r2SCAN meta-GGA gives the (10-10) facet of zirconium ruthenium phosphide ZrRu6P4 in P-6m2 (terminated by 2 Ru over P) a workfunction of 4.50 eV.